Simulation summary

crystal  space group  theory  result
HfPd$_6$Al$_5$  Immm  r²SCAN  nearest neighbours (Pd–Al) 2.65 Å; nearest neighbours (Hf–Pd) 2.74 Å
Rb2TlCeCl6  P21/c  r2SCAN+U  formation energy -2.23 eV/atom